With r2SCAN, we obtain for the (114) face of tetragonal lithium samarium tungstate (I-4) (remark: perhaps lowered by a distortion) a surface energy σ of 0.66 J/m^2.